Computed values

Compound, Symmetry, Theory, Result
tetragonal Ta2RhPd, P4/mmm, GGA-PBEsol, phonon-limited resistivity at 300 K 18.5 μΩ cm
In3Ga2AsSb4, R3m, DFT-LDA, formation energy -0.11 eV/atom